DFT results

a-InZnO (In:Zn = 1:2), Zn atom (bonded to 4 O; 2.86 Å from the defect) at interstitial H (charge -1; as a hydroxyl; nearest metals In at 2.6 Å, Zn at 2.7 Å, In at 2.8 Å, Zn at 2.8 Å and Zn at 2.9 Å) | r2SCAN (remark: such values missed their lab check; a learned potential made the glass; metals trap two of the electrons, and in HSE06 such forms are almost never as stable as charge +1; includes a lasting rearrangement of the glass; the sign means little, as η is near 1) | C_Q(⁶⁷Zn) 22.2 MHz | electric-field-gradient (EFG) asymmetry η 0.96
pristine platinum (111) surface, one impact of a neutral 14.3 eV Xe atom, incident at 45° from the normal, on a line that passes 1.17 Å from Pt at the top and 1.94 Å from Pt at the top, slab at 0 K | r2SCAN molecular dynamics (remark: not checked against measurements; one trajectory, not a mean) | final kinetic energy of the scattered Xe atom 7.40 eV | percentage of initial kinetic energy retained by the reflected xenon 51.7 % | exit angle of the scattered Xe from the surface normal 59 degrees | angle between the incoming and outgoing velocity vectors of the reflected xenon 78 degrees
TaN in Fm-3m, in tension along [100], other stresses relaxed | r2SCAN (remark: in r2SCAN the structure is unstable, or nearly so, even before it's strained) | transverse strain along [010] at 1% tensile strain -0.2 % | transverse strain along [010] at 2.5% tensile strain -0.4 % | transverse strain along [010] at 5% tensile strain -0.9 % | transverse strain along [010] at 7.5% tensile strain -1.4 % | transverse strain along [010] at 10% tensile strain -1.8 % | transverse strain along [010] at 11.6% tensile strain -2.1 %
antimony adatom on free-standing single-layer 1T-HfS$_2$ | HSE06 (remark: such sites, shapes and spins missed their lab check) | total spin magnetisation (q = -1) 0.0 μB | d$_{min}$(Sb–S) in charge state -1 2.42 angstrom | Sb height above the top atomic layer in charge state -1 1.35 angstrom | Q$_B$(Sb) at q = -1 0.06 e
monoclinic hafnia, $\mathrm{N_{O}}$ defect, charge +2, spin 1/2, on the O site with 3 Hf at a mean 2.08 Å, about C1 symmetry, nucleus: Hf with 7 O at 2.03 to 2.26 Å, 3.09 Å from the atom with the most spin | r2SCAN on HSE06 geometries | N↑ − N↓ in the atom's Voronoi cell 0.011 electrons
O at an interstitial site in amorphous InGaZnO$_4$ formed by cooling at 3 K/ps, at a site where it rests at charge 0 as a peroxide ion, with O bonded to Zn at 2.05 Å, In at 2.24 Å, In at 2.26 Å, and O bonded to In at 2.13 Å, In at 2.17 Å, Fermi level at the conduction band minimum, against ½O2 | HSE06 (remark: a learned potential made the glass; not checked against measurements, and a related check on crystals missed; one site in one model) | E$_f$ (q = 0) 1.02 eV
amorphous In-Ga-Zn oxide (In:Ga:Zn = 3:1:2), O atom (bonded to 1 Ga and 3 Zn; to 1 Ga and 2 Zn without the defect; 3.97 Å from the defect) at an O vacancy (charge 0; the missing O was bonded to 1 In and 3 Zn; nearest metals In at 1.7 Å, Zn at 2.0 Å, Zn at 2.3 Å, Zn at 2.5 Å and Zn at 3.4 Å) | LAK on r2SCAN geometries (remark: such values missed their lab check; a learned potential made the glass; it may ionize in a larger cell) | C_Q(¹⁷O) 4.65 MHz
gaseous ReO(NMe2)⁻, doublet, anion of: (dimethylamido)oxorhenium | r2SCAN-D4//ωB97X-D3(BJ) | ΔE$_{el}$(doublet → quartet) 0.36 eV
amorphous In-Ga-Zn oxide (In:Ga:Zn = 2:2:1), In atom (bonded to 5 O and 1 H; to 5 O without the defect; 2.11 Å from the defect) at interstitial H (charge -1; as H on metal; nearest metals Zn at 1.6 Å, In at 2.1 Å, Ga at 2.7 Å, In at 2.8 Å and In at 3.3 Å) | LAK on r2SCAN geometries (remark: such values missed their lab check, which had only other elements; a learned potential made the glass; usually not the lowest form at this charge; includes a lasting rearrangement of the glass) | ¹¹⁵In NMR quadrupolar coupling parameter C_Q -174 MHz
reaction cymene* + O* → cyclo[C(C(CH3)2)CHCHC(CH3)CHCH]* + OH* on Ru(10-11), cymene: p-cymene | harmonic transition-state theory on RPBE//rev-vdW-DF2 (remark: the barrier may be too low, as DFT didn't follow the whole path) | log10 of the site-normalized forward rate constant in s⁻¹ at unit coverages, 200 °C 1.1 | log10 of the site-normalized forward rate constant in s⁻¹ at unit coverages, 300 °C 3.2 | log10 of the site-normalized forward rate constant in s⁻¹ at unit coverages, 400 °C 4.7 | log10 of the backward rate constant in site⁻¹ s⁻¹ at 300 °C and unit coverages 6.0
H/Si(100)-(2×1) (1 ML, one H per dimer atom), Si atom (in Cl5Si2; bonded to 2 Cl and Si, and to Si of the surface) of the adsorbed product of the step Si-H* + Si2Cl6 → Si-Si(SiCl3)Cl2* + HCl (SiCl3 = trichlorosilyl), coverage 0.85 per nm² | r2SCAN ΔSCF on r2SCAN+rVV10 geometries (remark: its lab check passed, but had no case like this; the product may have lower forms) | Si 2p3/2 core-electron binding energy (CEBE) from the adsorbate-free substrate's vacuum level on a scale anchored to one measured line 106.29 eV | Si 2p3/2 binding energy shift relative to the substrate peak 2.44 eV | initial-state part of BE(Si 2p3/2) − BE(substrate Si 2p3/2) 1.70 eV | final-state term of ΔE$_B$(Si 2p3/2) relative to the substrate peak 0.74 eV
Si2H6 adsorbed on Mo(110) precovered with 5.3 Br per nm², 1.12 nm² cell | rev-vdW-DF2 (remark: an adsorbed state may be short-lived; only a state on top of the layer, and a chemisorbed one may have been missed; it may split as it lands) | max. Si-H bond length (adsorbate) 1.50 angstrom | internal Si-Si bond length of the adsorbate 2.35 angstrom
gas-phase reaction TaCl4(OSiMe3) → TaCl4 + OSiMe3 | a collision-limit estimate on ωB97M(2)//PBE0-D3(BJ) (remark: not checked against measurements) | log10(k∞,max/s⁻¹) at 200 °C -33.0 | log10(k∞,max/s⁻¹) at 300 °C -23.8 | log10(k∞,max/s⁻¹) at 400 °C -17.3
isolated neutral O–Ga atom pair, lowest electronic state found, relative to the separate atoms | scalar-relativistic CCSD(T) (remark: not checked against measurements) | interaction energy ΔE$_{int}$ at 1 Å 31.51 eV | interaction energy ΔE$_{int}$ at 1.1 Å 16.09 eV | interaction energy ΔE$_{int}$ at 1.2 Å 6.719 eV | interaction energy ΔE$_{int}$ at 1.3 Å 1.239 eV | interaction energy ΔE$_{int}$ at 1.4 Å -1.807 eV | interaction energy ΔE$_{int}$ at 1.5 Å -3.331 eV
hexagonal boron nitride, $\mathrm{Na_{B}}$ defect | DD-RSH-CAM (remark: a charge may not be stable) | (+/0) level relative to the valence band maximum 1.35 eV | (+/0) level's depth below the conduction band minimum 5.38 eV | (0/-) level relative to the valence band maximum 3.54 eV | (0/-) level's depth below the conduction band minimum 3.19 eV | (-/2-) level relative to the valence band maximum 4.14 eV | (-/2-) level's depth below the conduction band minimum 2.59 eV
H_i near the SiO$_2$/Si$_{0.5}$Ge$_{0.5}$(001) interface, Si$_{0.5}$Ge$_{0.5}$ strained to Si, 2.1 Å into the Si0.5Ge0.5 from interface 1, bonded to 2 Si at charge +1, bonded to 1 Si at charge -1 | HISS (remark: one site in one model; includes a wider rearrangement of the stack; its depth differs with its charge; the same calculation in HSE06 missed its lab check) | effective correlation energy U (negative for negative-U behavior), charge state 0 -0.15 eV
clean (110) surface of tungsten, reaction HfCl4 → HfCl3* + Cl* at a full inhibitor layer of (dimethylamino)dimethyl(octyl)silane (bound by SiMe2(nOct)(NMe2) → SiC11H26N* + CH3*; 1.3 per nm²), 1.48 nm² cell, gas at 10 Pa | transition-state theory on r2SCAN+rVV10 (remark: not checked against measurements; from a constrained structure, not a true saddle; the product can fall back, so it assumes a further step that takes 1 s; the top may be a constrained point on the way into the layer; with estimated vibrations) | log10(r$_{net}$ / s⁻¹) per site at 150 °C, competing reactions neglected -2.2 | log10(r$_{net}$ / s⁻¹) per site at 250 °C, competing reactions neglected -1.9 | log10(r$_{net}$ / s⁻¹) per site at 350 °C, competing reactions neglected -2.3
OH-terminated SiO$_2$(101) (α-cristobalite, single silanols, 4.9 OH nm⁻²), etch step (*O)3Hf(OH) + HF(g) + H2O(g) → (*O)3HfF + H2O(g) + H2O(g) (HF replacing OH, with H2O as the proton's relay; Hf in place of the reacting Si atom), 1.63 nm² cell | r2SCAN+rVV10 (remark: not checked against measurements) | E(separated products) − E(separated reactants) -0.48 eV | ΔE (separated reactants → adsorbed products) -1.62 eV | E$_{des}$ (both gaseous products together) 1.14 eV
bare TiN(100) slab, bis(tert-butylimido)bis(dimethylamido)molybdenum adsorbed on a full inhibitor layer of ethanol (bound by EtOH → C2H5O* + ½ H2; 6.7 per nm²), less one molecule per cell,, 1.78 nm² cell | transition-state theory on optB88-vdW//r2SCAN+rVV10 (remark: not checked against measurements; with estimated vibrations) | log10(k$_{des}$/s⁻¹) for molecular desorption at 150 °C 10.1 | log10(k$_{des}$/s⁻¹) for molecular desorption at 250 °C 12.0
reactant complex of the gas-phase reaction MoO2Br2 + SiH(OSiH3)3 → MoO2(Si(OSiH3)3)Br + HBr, singlet; second reactant: a molecular model of a hydride; surface modeled: silica | PW6B95-D3(BJ)//ωB97X-D3(BJ) (remark: not checked against measurements) | enthalpy relative to the separated reactants at 298 K -34.6 kJ/mol
gas-phase dissociation GaMeF2 → GaMeF + F | CCSD(T)//ωB97X-D3(BJ) (remark: not checked against measurements) | BDE(0 K) 5.59 eV
transformation of H$_2$O plus SiH(OH)$_2$(SiH$_3$) into SiH(OH)$_3$ plus SiH$_4$ under aqueous conditions, undissociated molecules at 1 mol/L in pure water, no explicit solvent | DLPNO-CCSD(T)/CBS//B3LYP-D4 plus ωB97M-V/SMD solvation (remark: checked against only a few measurements) | free-energy change ΔG from reactants to products at 25 °C -127.7 kJ/mol
gas-phase reaction MoOCl4 + Si(NH2)(OSiH3)3 → MoO(NH2)Cl3 + SiCl(OSiH3)3, second reactant: a molecular model of an amino group on oxide; surface modeled: silicon oxynitride | ωB97M-V//ωB97X-D3(BJ) (remark: not checked against measurements) | enthalpy barrier at 298 K with respect to the free reactants on the singlet potential energy surface 10.8 kJ/mol
cubic diamond (carbon), $\mathrm{Ru_{C}}$ defect, net spin 0 μB at charge 0 and 1 μB at charge -1 | HSE06 (remark: such energies were too low in their lab check) | classical (Franck-Condon) emission energy for radiative electron capture at charge 0 0.11 eV | Franck-Condon photoionization energy for electron release from charge -1 0.74 eV | vertical emission energy for radiative hole capture at charge state -1 4.56 eV | vertical optical transition energy for hole ionization at q = 0 5.18 eV
gaseous MoCl(OH), name: chloro(hydroxo)molybdenum | ωB97M-V//ωB97X-D3(BJ) | Mo 4d character of the added electron's orbital in the geometry-optimised anion 74 % | O 2p character of the added electron's orbital in the geometry-optimised anion 14 % | Cl 3p character of the added electron's orbital in the geometry-optimised anion 8 % | RMS radius of the excess-electron orbital in the relaxed anion 1.5 angstrom
Si3N4 on the polar faces of Al0.25Ga0.75N, N atom (bonded to 3 Si at 1.61 to 1.73 Å; 3.4 Å from the defect's centre; 5.6 Å into the amorphous Si3N4 from the interface at the N face (000-1) of Al0.25Ga0.75N) at an N vacancy (charge 0; spin moment 1 μB; 3.4 Å into the amorphous Si3N4 from the interface at the metal face (0001) of Al0.25Ga0.75N) in a stack | HSE06 (remark: one small model of the interface) | ground-state intrinsic atomic orbital (IAO) charge on the nitrogen atom -1.16 e
amorphous Si$_3$N$_4$ film surface with NH$_2$ and NH site densities of 4.3 and 4.3 nm⁻², respectively, reaction Mo(CO)6 → Mo(CO)5* + CO at a full inhibitor layer of hexafluoroacetylacetone (enol) (bound by Hhfac + NH2* → C5HO2F6* + NH3; 1.7 per nm²), less one molecule per cell,, 1.16 nm² cell, gas at 10 Pa | transition-state theory on rev-vdW-DF2//r2SCAN+rVV10 (remark: not checked against measurements; its edge-sharing tetrahedra may be unusually reactive; one patch of a glass that a learned potential made; the slab has a lower form; with estimated vibrations) | log10 of the first-order rate constant for reaction of the adsorbed species, in s⁻¹, at 250 °C -3.4
an interstitial H2 molecule in amorphous In-Ga oxide (In:Ga = 3:1), mean over sites beside voids | DD-PBE0 + transition-state theory with r2SCAN prefactors (remark: a learned potential made the glass; not checked against measurements) | log10 of the rate per second for H$_2$ converting to one H on a metal site and a hydroxyl, lowest-barrier path, charge 0, at 100 °C 5.4 | log10 of the rate per second for H$_2$ converting to one H on a metal site and a hydroxyl, lowest-barrier path, charge 0, at 250 °C 7.4 | log10 of the rate per second for H$_2$ converting to one H on a metal site and a hydroxyl, lowest-barrier path, charge 0, at 400 °C 8.5
amorphous In-Ga-Zn oxide (In:Ga:Zn = 1:3:2), metal atom (of those within 4 Å) whose 1s level changes most at interstitial H (charge +1) | r2SCAN (remark: such values missed their lab check; a learned potential made the glass) | mean abs(C_Q) of ⁶⁷Zn for 10 sites with Zn as that atom 32.1 MHz | smallest absolute ⁶⁷Zn quadrupole coupling constant C_Q among 10 sites occupied by Zn 18.3 MHz | maximum magnitude of the ⁶⁷Zn quadrupolar coupling constant C_Q over 10 sites where that atom is Zn 51.7 MHz | SD (1σ) of abs(C_Q) for ⁶⁷Zn over 10 Zn sites 11.2 MHz | average absolute value of e²qQ/h (C_Q) for ⁷¹Ga at 8 such sites occupied by gallium 17.7 MHz | minimum magnitude of C_Q(⁷¹Ga) over 8 such Ga sites 5.6 MHz
gas-phase dissociation ScCl3(NHMe2)⁻ → ScCl2(NHMe2)⁻ + Cl | ωB97M-V//ωB97X-D3(BJ) (remark: not checked against measurements; a ground state's spin is unsure; spin-contaminated) | fragmentation energy at 0 K 5.71 eV
gas-phase dissociative ionization e⁻ + SiH(NHtBu) → SiH + NHtBu⁺ (rearranged) + 2 e⁻ | r2SCAN-D4//ωB97X-D3(BJ) (remark: not checked against measurements) | thermochemical onset at 0 K 9.18 eV
[Ce(H$_2$PO$_4$)(H$_2$O)$_7$]²⁺(aq), square antiprismatic, doublet, ligand bound by 1 phosphoryl O, protonated at phosphoryl O ×2; ligand, in any protonation state: phosphate | ωB97M-V/SMD//B3LYP-D4 with no outer waters | highest occupied orbital eigenvalue ε$_H$ -9.189 eV | LUMO energy level (E$_{LUMO}$, potentially a diffuse state) 0.209 eV | ΔG$_{solv}$ (implicit solvent) -1154.5 kJ/mol | dipole moment about the center of mass 30.79 D